First-principles data

* corundum (Al2O3), Ge(Al)-Ca(Al), charge -1, spin 1/2, about C3 symmetry, nucleus: Al with 6 O at 1.85 to 2.00 Å, 3.54 Å from the atom with the most spin, mean of 3 alike: r2SCAN on HSE06 geometries (remark: this charge is never the stable one; the isotropic part lacks core polarization) isotropic hyperfine parameter a for ²⁷Al 3.82 MHz, ²⁷Al dipolar hyperfine coupling b (A∥ = a_iso + 2b) 0.69 MHz
* AlN, Zn(Al)-Mg(Al), charge 0, spin 1, about Cs symmetry, nucleus: Al with 4 N at 1.88 to 1.89 Å, 1.88 Å from the atom with the most spin, mean of 2 alike: PBEsol on HSE06 geometries (remark: the isotropic part lacks core polarization) isotropic hyperfine parameter a for ²⁷Al -9.52 MHz, ²⁷Al dipolar hyperfine coupling b (A∥ = a_iso + 2b) 0.73 MHz